First-principles data

| Formula | Symmetry | System | Theory | Remark | Result |
|---|---|---|---|---|---|
| Ni6CaNaK4O12 | P1 | - | r2SCAN+U | the magnetic order is undecided | energy advantage of parallel spin alignment over the best alternative arrangement -21 meV per magnetic atom |
| Al2GeSe | P-4m2 | - | r2SCAN+rVV10 | - | ρ_calc 3.63 g/cm³; E_compound − E_competing phases 32 meV atom⁻¹; cohesion energy 3.97 eV/atom |
| PbLa2GeMo2O12 | C2/c | temperature: 300 | Boltzmann equation in PET-MAD, on a structure that the potential relaxed and DFT didn't | - | average lattice thermal conductivity at room temperature from the Boltzmann transport equation with a machine-learned potential 1.00 W m⁻¹ K⁻¹; largest principal value of the lattice thermal conductivity tensor at room temperature (machine learning interatomic potential, phonon BTE) 1.06 W m⁻¹ K⁻¹; LTC in the most thermally resistive direction at room temperature from the phonon Boltzmann equation with MLIP force constants 0.94 W m⁻¹ K⁻¹; lattice thermal conductivity anisotropy ratio κ_max/κ_min at room temperature (BTE, machine-learned potential) 1.12; directionally averaged lattice thermal conductivity κL of the isotopically pure crystal at room temperature from the phonon BTE with an ML potential 1.00 W m⁻¹ K⁻¹; average phonon linewidth-to-frequency ratio at room temperature from the Boltzmann transport equation with a machine-learned interatomic potential 5.50 % |
| Al2CuRe | P4/mmm | - | r2SCAN | - | computed Eg 0.00 eV |